Ga dangling bond (backed by three N) with Si in place of the Ga near the interface of Si3N4 on the polar faces of GaN, distance from interface 1 0.6 Å, within GaN, (0001) Ga-face in contact with Si3N4; HSE06 (remark: one site in one model; the defect moves or rebonds away from this site; a nearby site is lower; its depth differs with its charge; a hybrid's energy for a metal is a doubtful reference; not checked against measurements); passivation reaction energy (negative if exothermic) exchanging atoms with Si and α-Ga (Fermi level at mid-gap of GaN) -0.55 eV